{"formula": "aqueous conversion of [Y(C2H4O7P2)(H2O)4]⁻ (capped trigonal prismatic, singlet, ligand bound by 3 phosphoryl O, protonated at alcohol O) to [Y(C2H5O7P2)(OH)(H2O)6]⁻ (square antiprismatic, singlet, ligand bound by 1 phosphoryl O, protonated at alcohol O and phosphoryl O)", "case": "balanced by liquid water; ligand, in any protonation state: 1-hydroxyethane-1,1-diphosphonate", "xc": "ωB97M-V/SMD//B3LYP-D4 with 12 explicit outer waters and a learned potential's vibrations", "remark": "not checked against measurements; unsure by about 10 kJ/mol", "ΔG° at 25 °C [kJ mol⁻¹]": 1.0}
{"formula": "aqueous conversion of [Cu(C7H6N2)(H2O)5]²⁺ (octahedral, doublet, ligand bound by 1 ring N, protonated at ring N) to [Cu(C7H6N2)(H2O)4]²⁺ (square pyramidal, doublet, ligand bound by 1 ring N, protonated at ring N)", "case": "balanced by liquid water; ligand, in any protonation state: benzimidazole", "xc": "r2SCAN-D4/SMD//B3LYP-D4 with no outer waters", "remark": "not checked against measurements", "ΔG° at 25 °C [kJ mol⁻¹]": 3.4}
{"formula": "the aqueous conversion of [Cd(C4H5O6)(H2O)6]⁺ (capped trigonal prismatic, singlet, ligand bound by 1 carboxyl O, protonated at alcohol O ×2 and carboxyl O) to [Cd(C4H5O6)(H2O)4]⁺ (octahedral, singlet, ligand bound by 2 carboxyl O, protonated at alcohol O ×2 and carboxyl O)", "case": "balanced by liquid water; ligand, in any protonation state: L-tartrate", "xc": "r2SCAN-D4/SMD//B3LYP-D4 with no outer waters", "remark": "not checked against measurements", "ΔG° at 25 °C [kJ mol⁻¹]": -9.1}
{"formula": "the aqueous conversion of [Co(C2H8N2)(OH)(H2O)3]²⁺ (octahedral, singlet, ligand bound by 2 amine N) to [Co(C2H8N2)(OH)(H2O)3]²⁺ (octahedral, quintet, ligand bound by 2 amine N)", "case": "ligand, in any protonation state: ethylenediamine", "xc": "ωB97M-V/SMD//B3LYP-D4 with no outer waters", "remark": "not checked against measurements", "ΔG° at 25 °C [kJ mol⁻¹]": 60.8}
{"formula": "aqueous conversion of [Mg(C2O4)(OH)(H2O)3]⁻ (octahedral, singlet, ligand bound by 2 carboxyl O) to [Mg(C2O4)(OH)(H2O)2]⁻ (trigonal bipyramidal, singlet, ligand bound by 2 carboxyl O)", "case": "balanced by liquid water; ligand, in any protonation state: oxalate", "xc": "ωB97M-V/SMD//B3LYP-D4 with no outer waters", "remark": "not checked against measurements", "ΔG° at 25 °C [kJ mol⁻¹]": -1.5}
{"formula": "the aqueous conversion of [Ta(C5H8NO4)(OH)4(H2O)] (octahedral, singlet, ligand bound by 1 carboxyl O, protonated at amine N) to [Ta(C5H8NO4)(OH)4] (octahedral, singlet, ligand bound by 2 carboxyl O, protonated at amine N)", "case": "balanced by liquid water; ligand, in any protonation state: L-glutamate", "xc": "PBE0-D3(BJ)/SMD//B3LYP-D4 with no outer waters", "remark": "not checked against measurements", "ΔG° at 25 °C [kJ mol⁻¹]": -14.9}
{"formula": "the aqueous conversion of [TeO(H2PO4)2(OH)3]⁻ (octahedral, singlet, ligand bound by 2 phosphoryl O, protonated at phosphoryl O ×4) to [Te(HPO4)(H2PO4)(OH)4]⁻ (octahedral, singlet, ligand bound by 2 phosphoryl O, protonated at phosphoryl O ×3)", "case": "balanced by liquid water; ligand, in any protonation state: phosphate", "xc": "PBE0-D3(BJ)/SMD//B3LYP-D4 with no outer waters", "remark": "not checked against measurements", "ΔG° at 25 °C [kJ mol⁻¹]": 6.1}
{"formula": "aqueous conversion of [Zn(C5H7O2)2(H2O)2] (octahedral, singlet, ligand bound by 4 carbonyl O) to [Zn(C5H7O2)2] (tetrahedral, singlet, ligand bound by 4 carbonyl O)", "case": "balanced by liquid water; ligand, in any protonation state: acetylacetonate", "xc": "r2SCAN-D4/SMD//B3LYP-D4 with no outer waters", "remark": "not checked against measurements", "ΔG° at 25 °C [kJ mol⁻¹]": 3.5}
{"formula": "aqueous conversion of [MoO(C5H7O2)(OH)2(H2O)] (distorted octahedral, doublet, ligand bound by 2 carbonyl O) to [MoO(C5H7O2)(OH)2] (square pyramidal, doublet, ligand bound by 2 carbonyl O)", "case": "balanced by liquid water; ligand, in any protonation state: acetylacetonate", "xc": "r2SCAN-D4/SMD//B3LYP-D4 with no outer waters", "remark": "not checked against measurements", "ΔG° at 25 °C [kJ mol⁻¹]": -3.4}
{"formula": "the aqueous conversion of [Ce(C3H2O4)(OH)(H2O)4]⁺ (distorted pentagonal bipyramidal, singlet, ligand bound by 2 carboxyl O) to [Ce(C3H3O4)(OH)2(H2O)5]⁺ (dodecahedral, singlet, ligand bound by 1 carboxyl O, protonated at carboxyl O)", "case": "balanced by liquid water; ligand, in any protonation state: malonate", "xc": "ωB97M-V/SMD//B3LYP-D4 with no outer waters", "remark": "not checked against measurements", "ΔG° at 25 °C [kJ mol⁻¹]": 20.3}
{"formula": "aqueous conversion of [Bi(C2HO4)(H2O)6]²⁺ (dodecahedral, singlet, ligand bound by 2 carboxyl O, protonated at carboxyl O) to [Bi(C2HO4)(H2O)7]²⁺ (dodecahedral, singlet, ligand bound by 1 carboxyl O, protonated at carboxyl O)", "case": "balanced by liquid water; ligand, in any protonation state: oxalate", "xc": "LC-ωPBE-D3(BJ)/SMD//B3LYP-D4 with no outer waters", "remark": "not checked against measurements", "ΔG° at 25 °C [kJ mol⁻¹]": 25.8}
{"formula": "the aqueous conversion of [Hg(NO3)2(H2O)4] (distorted octahedral, singlet, ligand bound by 2 O) to [Hg(NO3)2(H2O)3] (octahedral, singlet, ligand bound by 3 O)", "case": "balanced by liquid water; ligand, in any protonation state: nitrate", "xc": "r2SCAN-D4/SMD//B3LYP-D4 with no outer waters", "remark": "not checked against measurements", "ΔG° at 25 °C [kJ mol⁻¹]": -4.3}
{"formula": "aqueous conversion of [Hf(C3H2O4)2(OH)(H2O)2]⁻ (pentagonal bipyramidal, singlet, ligand bound by 4 carboxyl O) to [Hf(C3H2O4)2(OH)(H2O)]⁻ (octahedral, singlet, ligand bound by 4 carboxyl O)", "case": "balanced by liquid water; ligand, in any protonation state: malonate", "xc": "LC-ωPBE-D3(BJ)/SMD//B3LYP-D4 with no outer waters", "remark": "not checked against measurements", "ΔG° at 25 °C [kJ mol⁻¹]": -6.6}
{"formula": "aqueous conversion of [Zr(C7H4O3)(H2O)6]²⁺ (square antiprismatic, singlet, ligand bound by 1 carboxyl O and 1 phenolic O) to [Zr(C7H5O3)(OH)(H2O)4]²⁺ (pentagonal bipyramidal, singlet, ligand bound by 1 carboxyl O and 1 phenolic O, protonated at carboxyl O)", "case": "balanced by liquid water; ligand, in any protonation state: salicylate", "xc": "PBE0-D3(BJ)/SMD//B3LYP-D4 with no outer waters", "remark": "not checked against measurements", "ΔG° at 25 °C [kJ mol⁻¹]": -10.8}
{"formula": "aqueous conversion of [Mg(C6H5O7)(OH)(H2O)2]²⁻ (octahedral, singlet, ligand bound by 1 alcohol OH and 2 carboxyl O, protonated at coordinated alcohol O) to [Mg(C6H5O7)(OH)(H2O)]²⁻ (trigonal bipyramidal, singlet, ligand bound by 1 alcohol OH and 2 carboxyl O, protonated at coordinated alcohol O)", "case": "balanced by liquid water; ligand, in any protonation state: citrate", "xc": "r2SCAN-D4/SMD//B3LYP-D4 with no outer waters", "remark": "not checked against measurements", "ΔG° at 25 °C [kJ mol⁻¹]": 8.9}
{"formula": "aqueous conversion of [ReO3(H2PO4)(H2O)2] (distorted octahedral, singlet, ligand bound by 1 phosphoryl O, protonated at phosphoryl O ×2) to [ReO3(H3PO4)(OH)] (trigonal bipyramidal, singlet, ligand bound by 1 phosphoryl O, protonated at phosphoryl O ×3)", "case": "balanced by liquid water; ligand, in any protonation state: phosphate", "xc": "LC-ωPBE-D3(BJ)/SMD//B3LYP-D4 with no outer waters", "remark": "not checked against measurements", "ΔG° at 25 °C [kJ mol⁻¹]": -5.3}
{"formula": "aqueous conversion of [Mn(C6H5O2)(H2O)4]⁺ (octahedral, sextet, ligand bound by 1 phenolic O and 1 phenolic OH, protonated at coordinated phenolic O) to [Mn(C6H5O2)(H2O)5]⁺ (octahedral, sextet, ligand bound by 1 phenolic O, protonated at phenolic O)", "case": "balanced by liquid water; ligand, in any protonation state: catecholate", "xc": "LC-ωPBE-D3(BJ)/SMD//B3LYP-D4 with no outer waters", "remark": "not checked against measurements", "ΔG° at 25 °C [kJ mol⁻¹]": 24.9}
{"formula": "aqueous conversion of [Zn(C2H6O7P2)(H2O)4] (octahedral, singlet, ligand bound by 2 phosphoryl O, protonated at alcohol O and phosphoryl O ×2) to [Zn(C2H6O7P2)(H2O)4] (trigonal bipyramidal, singlet, ligand bound by 1 phosphoryl O, protonated at alcohol O and phosphoryl O ×2)", "case": "ligand, in any protonation state: 1-hydroxyethane-1,1-diphosphonate", "xc": "r2SCAN-D4/SMD//B3LYP-D4 with no outer waters", "remark": "not checked against measurements", "ΔG° at 25 °C [kJ mol⁻¹]": 18.9}
{"formula": "aqueous conversion of [Ce(CHO2)(H2O)7]²⁺ (dodecahedral, doublet, ligand bound by 1 carboxyl O) to [Ce(CHO2)(H2O)7]²⁺ (capped square antiprismatic, doublet, ligand bound by 2 carboxyl O)", "case": "ligand, in any protonation state: formate", "xc": "PBE0-D3(BJ)/SMD//B3LYP-D4 with no outer waters", "remark": "not checked against measurements", "ΔG° at 25 °C [kJ mol⁻¹]": 8.8}
{"formula": "aqueous conversion of [Ce(H2PO4)2(H2O)6]⁺ (square antiprismatic, doublet, ligand bound by 2 phosphoryl O, protonated at phosphoryl O ×4) to [Ce(H2PO4)2(H2O)7]⁺ (tricapped trigonal prismatic, doublet, ligand bound by 2 phosphoryl O, protonated at phosphoryl O ×4)", "case": "balanced by liquid water; ligand, in any protonation state: phosphate", "xc": "ωB97M-V/SMD//B3LYP-D4 with no outer waters", "remark": "not checked against measurements", "ΔG° at 25 °C [kJ mol⁻¹]": 6.1}
{"formula": "aqueous conversion of [Ta(C6H4O2)2(OH)2]⁻ (distorted octahedral, singlet, ligand bound by 4 phenolic O) to [Ta(C6H4O2)(C6H5O2)(OH)3]⁻ (octahedral, singlet, ligand bound by 3 phenolic O, protonated at phenolic O)", "case": "balanced by liquid water; ligand, in any protonation state: catecholate", "xc": "PBE0-D3(BJ)/SMD//B3LYP-D4 with no outer waters", "remark": "not checked against measurements", "ΔG° at 25 °C [kJ mol⁻¹]": 26.6}
{"formula": "aqueous conversion of [MoO(C2H3O2)(OH)2(H2O)2] (distorted octahedral, doublet, ligand bound by 1 carboxyl O) to [MoO(C2H4O2)(OH)3] (trigonal bipyramidal, doublet, ligand bound by 1 carboxyl O, protonated at carboxyl O)", "case": "balanced by liquid water; ligand, in any protonation state: acetate", "xc": "LC-ωPBE-D3(BJ)/SMD//B3LYP-D4 with no outer waters", "remark": "not checked against measurements", "ΔG° at 25 °C [kJ mol⁻¹]": -4.3}
{"formula": "aqueous conversion of [RuO3(C2H5NO2)(H2O)] (trigonal bipyramidal, triplet, ligand bound by 1 amine N, protonated at carboxyl O) to [RuO2(C2H5NO2)(OH)2] (trigonal bipyramidal, singlet, ligand bound by 1 carboxyl O, protonated at amine N)", "case": "balanced by liquid water; ligand, in any protonation state: glycinate", "xc": "ωB97M-V/SMD//B3LYP-D4 with 12 explicit outer waters and a learned potential's vibrations", "remark": "not checked against measurements; unsure by about 10 kJ/mol", "ΔG° at 25 °C [kJ mol⁻¹]": 20.0}
{"formula": "aqueous conversion of [Hf(C7H5O2)(OH)3(H2O)2] (distorted pentagonal bipyramidal, singlet, ligand bound by 2 carboxyl O) to [Hf(C7H5O2)(OH)3(H2O)] (octahedral, singlet, ligand bound by 2 carboxyl O)", "case": "balanced by liquid water; ligand, in any protonation state: benzoate", "xc": "ωB97M-V/SMD//B3LYP-D4 with no outer waters", "remark": "not checked against measurements", "ΔG° at 25 °C [kJ mol⁻¹]": -5.6}
{"formula": "aqueous conversion of [La(HSO4)(H2O)7]²⁺ (square antiprismatic, singlet, ligand bound by 1 sulfuryl O, protonated at sulfuryl O) to [La(HSO4)(H2O)8]²⁺ (capped square antiprismatic, singlet, ligand bound by 1 sulfuryl OH, protonated at coordinated sulfuryl O)", "case": "balanced by liquid water; ligand, in any protonation state: sulfate", "xc": "r2SCAN-D4/SMD//B3LYP-D4 with no outer waters", "remark": "not checked against measurements", "ΔG° at 25 °C [kJ mol⁻¹]": 15.3}
{"formula": "aqueous conversion of [Mn(C3H2O4)(OH)(H2O)3]⁻ (trigonal bipyramidal, sextet, ligand bound by 1 carboxyl O) to [Mn(C3H2O4)(OH)(H2O)2]⁻ (trigonal bipyramidal, sextet, ligand bound by 2 carboxyl O)", "case": "balanced by liquid water; ligand, in any protonation state: malonate", "xc": "LC-ωPBE-D3(BJ)/SMD//B3LYP-D4 with no outer waters", "remark": "not checked against measurements", "ΔG° at 25 °C [kJ mol⁻¹]": -20.7}
{"formula": "aqueous conversion of [Ce(C6H5O7)(OH)(H2O)4] (square antiprismatic, singlet, ligand bound by 1 alcohol O and 2 carboxyl O, protonated at carboxyl O) to [Ce(C6H5O7)(OH)(H2O)3] (capped octahedral, singlet, ligand bound by 1 alcohol O and 2 carboxyl O, protonated at carboxyl O)", "case": "balanced by liquid water; ligand, in any protonation state: citrate", "xc": "r2SCAN-D4/SMD//B3LYP-D4 with no outer waters", "remark": "not checked against measurements", "ΔG° at 25 °C [kJ mol⁻¹]": 2.3}
{"formula": "aqueous conversion of [Sn(H3SiO4)(OH)4(H2O)]⁻ (octahedral, singlet, ligand bound by 1 O, protonated at O ×3) to [Sn(H3SiO4)(OH)4]⁻ (trigonal bipyramidal, singlet, ligand bound by 1 O, protonated at O ×3)", "case": "balanced by liquid water; ligand, in any protonation state: silicate", "xc": "ωB97M-V/SMD//B3LYP-D4 with no outer waters", "remark": "not checked against measurements", "ΔG° at 25 °C [kJ mol⁻¹]": 5.3}
{"formula": "aqueous conversion of [InBr2(H2O)4]⁺ (octahedral, singlet) to [InBr2(H2O)5]⁺ (pentagonal bipyramidal, singlet)", "case": "water in the balanced reaction taken as liquid", "xc": "r2SCAN-D4/SMD//B3LYP-D4 with no outer waters", "remark": "not checked against measurements", "ΔG° at 25 °C [kJ mol⁻¹]": 23.5}
{"formula": "aqueous conversion of [Bi(H3SiO4)2(H2O)3]⁺ (roughly square pyramidal, singlet, ligand bound by 2 O, protonated at O ×6) to [Bi(H3SiO4)2(H2O)2]⁺ (seesaw, singlet, ligand bound by 2 O, protonated at O ×6)", "case": "balanced by liquid water; ligand, in any protonation state: silicate", "xc": "ωB97M-V/SMD//B3LYP-D4 with no outer waters", "remark": "not checked against measurements", "ΔG° at 25 °C [kJ mol⁻¹]": 15.4}
{"formula": "the aqueous conversion of [Hg(CH2N5)2(H2O)2] (distorted seesaw, singlet, ligand bound by 2 ring N) to [Hg(CH2N5)2(H2O)] (T-shaped, singlet, ligand bound by 2 ring N)", "case": "balanced by liquid water; ligand, in any protonation state: 5-aminotetrazolate", "xc": "PBE0-D3(BJ)/SMD//B3LYP-D4 with no outer waters", "remark": "not checked against measurements", "ΔG° at 25 °C [kJ mol⁻¹]": -3.5}
{"formula": "aqueous conversion of [Cd(C4H4O6)(OH)(H2O)2]⁻ (distorted octahedral, singlet, ligand bound by 2 alcohol OH and 1 carboxyl O, protonated at coordinated alcohol O ×2) to [Cd(C4H3O6)(H2O)4]⁻ (trigonal prismatic, singlet, ligand bound by 1 alcohol O and 1 carboxyl O, protonated at alcohol O)", "case": "balanced by liquid water; ligand, in any protonation state: L-tartrate", "xc": "PBE0-D3(BJ)/SMD//B3LYP-D4 with no outer waters", "remark": "not checked against measurements", "ΔG° at 25 °C [kJ mol⁻¹]": 7.1}